First-principles data

Within transition-state theory on r2SCAN+rVV10 (no better than guessing on published processes), the initial uptake of MoCl5 after the inhibitor 3-hexyne (100 Pa; a layer with a one-molecule gap in each cell wherever it stays) on bare Mo(110) surface relative to amorphous Ta2O5 with 4.7 OH nm⁻² (partial pressure of the precursor: 10 Pa) (remark: this method missed its lab check on sticking probabilities; first steps on ideal surfaces, not a film's selectivity; one patch of a glass that a learned potential made; the slab has a lower form; this approach missed its lab check on selectivity; uptake on Mo(110) may be too high; uptake on Ta2O5 may be too high) is found to have a lg of the substrate-to-substrate uptake rate ratio, Mo(110) divided by Ta2O5, T = 250 °C of 0.0, a lg of the substrate-to-substrate uptake rate ratio, Mo(110) divided by Ta2O5, T = 400 °C of 0.0 and a lg of the substrate-to-substrate uptake rate ratio, Mo(110) divided by Ta2O5, T = 550 °C of 0.0.